With DFT (r2SCAN), we obtain for an In atom (bonded to 6 O; 3.74 Å from the defect) at interstitial H (charge -1; as H on metal; nearest metals Ga at 1.6 Å, Zn at 3.0 Å, In at 3.0 Å, Zn at 3.1 Å and Ga at 3.2 Å) in amorphous InGaZnO4 (cooled at 270 K/ps) (remark: such values missed their lab check, which had only other elements; a learned potential made the glass; usually not the lowest form at this charge; includes a lasting rearrangement of the glass) a ¹¹⁵In nuclear quadrupole coupling constant (C_Q) of -307 MHz and a quadrupolar asymmetry of 0.51.